a free-standing (100) slab of monoclinic (P21/c) HfO2 with 7 cation layers (unpassivated) was studied in one-shot HSE06 on r²SCAN+rVV10 orbitals and geometries (remark: not checked against measurements; the k-mesh can miss a band edge), where its IE (higher-E_vac face) equals 8.28 eV, its ionization energy of the surface with the lower vacuum level equals 8.04 eV, its electron affinity Eea of the termination with the higher vacuum energy equals 2.88 eV, its depth of the conduction band minimum below the lower of the two surface vacuum levels equals 2.64 eV and its calculated energy band gap (counting any surface states) equals 5.40 eV.